DFT results

formula, space group, system, method, volume per atom [Å3/atom]
PtNiGe3, P3m1, -, DFT (PBEsol), 16.1
MgPbSeTe, "R3m, #160", at a pressure of 2 GPa, DFT (PBE), 27.4